Computed values

## monoclinic Ta5WC6 [C2/m, #12]
PBEsol results
E_f: -0.54 eV per atom

## tetragonal FeGa3 [P42/mnm, #136], Br_Ga (3-fold site), 1/24 substitution
r2SCAN results
remark: doubtful
unit-cell edge length a: 6.229 angstrom
length of lattice vector c: 6.559 angstrom
average nearest-neighbor distance at the 3-coordinate dopant site: 2.625 angstrom
ΔV_atom/V_atom: 2.424 %

## Al5As2Sb3 [Cm], (010) surface, 4.2 Å film
HSE12s results
calculated bandgap energy: 2.16 eV

## tetragonal SrAg2Te2 [I4/mmm, #139], (100) surface, 8.4 Å thick
r2SCAN results
calculated bandgap energy: 0.82 eV

## BaMnP [P4/nmm], (100) surface, 9.4 Å film
r2SCAN results
remark: doubtful: it includes the strain energy of another functional's geometry
surface energy: 0.85 J m⁻²

## orthorhombic FeAl2 [Fddd, #70]
PBEsol+DMFT results
maximum long-time d-shell magnetic moment in the paramagnetic phase: 0.065 μ_B
largest instantaneous d-electron local moment: 1.673 μ_B

## orthorhombic MoGe5N8 [Pmna, #53], large pair separation
LDA results
remark: doubtful: it includes the strain energy of another functional's geometry
pair interaction energy (negative = attractive): -0.338 eV

## tetragonal SrMgPt2Zn [I-4m2, #119], (100) surface, 4.2 Å thick
LDA results
DOS within ~0.2 eV of E_F: 0.322 states/eV per atom

## cubic Mo12SnPb3 [Fm-3, #202]
r2SCAN results
DOS within ~0.4 eV of E_F: 0.594 states/eV per atom
ΔE_mix vs. Pm-3n Mo3Sn and Pm-3n Mo3Pb: -0.415 meV per atom

## hexagonal SrAg2Al3 [P6/mmm, #191], Cu_Ag, 1/12 substitution
LDA results
DOS within ~0.4 eV of E_F: 0.292 states/eV per atom

## Sr2CaPt4Ga3 [P-4m2], neutral Pt vacancy (site 1 of 3), 30-atom cell
r²SCAN-L results
DOS within ~0.4 eV of E_F: 0.484 states/eV per atom

## double perovskite MgLa2PtO6, (010) surface, 11.3 Å thick
HSE06 results
ionisation energy: 6.07 eV

## hexagonal Hf2CrB6 [P6/mmm, #191], (10-10) surface, 4.6 Å thick
HSE06 results
remark: doubtful
workfunction: 4.27 eV

## triclinic Fe3RuGa2 [P1, #1]
HSE06 results
DOS within ~0.4 eV of E_F: 0.299 states/eV per atom
DOS spin polarization near E_F: -20.99 %
maximum site-projected spin moment: 3.254 μ_B

## In2S3 [I41/amd], Pb substituting for In (site 2 of 3), 1 in 16
r²SCAN+rVV10 results
energy of substitution: 1.58 eV

## V2MnBr6 [C2/m], sheet, 2 layers
HSE06 results
remark: not the ground state
ionisation energy: 6.37 eV

## orthorhombic Hf6MnVN2 [Amm2, #38]
BEEF-vdW results
total magnetic moment per atom: 0.49 μB/atom

## monoclinic Ga2Al2BAs5 [Cm, #8], Al_As^0 (site 4 of 5), calculated in a cell of 30 atoms
HSE06 results
calculated largest energy gap near the Fermi level: 0.257 eV
calculated energy gap between occupied and unoccupied states: 0.074 eV

## ScPt2Si2 [P4/nmm], Ta substituting for Sc, 1 in 8
HSE06 results
DOS within ~0.4 eV of E_F: 0.294 states/eV per atom

## tetragonal CaRuSn [P4/nmm, #129], (100) surface, 6.8 Å thick
LDA results
calculated bandgap energy: 0.00 eV

## orthorhombic GdPd2Si [Pnma, #62]
PBEsol results
total magnetic moment per atom: 1.78 μB/atom

## Al, thin (001)-oriented layer, thickness ≈ 12 Å
LDA results
calculated bandgap energy: 0.00 eV

## cubic Y2ZnAl [Fm-3m, #225], (110) surface, 7.5 Å thick
HISS results
remark: doubtful: it includes the strain energy of another functional's geometry
surface energy: 1.23 J m⁻²

## tetragonal Sc5Ag4Tl [P4/mmm, #123]
vdW-DF2 results
atomic volume: 22.3 A^3/atom

## tetragonal FeMnAl2 [P4/mmm, #123], Ru_Fe, 1/8 substitution
r2SCAN results
remark: doubtful: the cells may be in different spin or electronic states, so their differences needn't come from the stated change
energy of substitution: -1.52 eV

## orthorhombic Cs4H3Br [Pmmm, #47]
LDA results
atomic volume: 33.9 A^3/atom

## tetragonal Y3Zn2Ga [P4/mmm, #123], O_i^0, 24-atom supercell, referenced to the pure elements
r2SCAN results
ΔE_f: -4.68 eV

## monoclinic SrRuP2O8 [C2/m, #12], Si_P, 1/6 substitution
LDA results
total magnetic moment per cell: 6.939 μ_B
maximum site-projected spin moment: 1.482 μ_B

## La4RuCuAu2 [Pmm2]
HSE06 results
atomic volume: 26.5 A^3/atom

## tetragonal YbOs2Si2 [I4/mmm, #139], Ga_Si, 1/10 substitution
r²SCAN+rVV10 results
DOS within ~0.4 eV of E_F: 0.449 states/eV per atom

## CuCo2Te4 [I41/amd], Sb substituting for Te, 1 in 16
OFR2 results
remark: doubtful: it includes the strain energy of another functional's geometry
energy of substitution: 0.42 eV

## hexagonal Mn3Ge, Cu_Ge, 1/6 substitution
PET-OMat-S (machine-learned potential) results
energy of substitution: 1.04 eV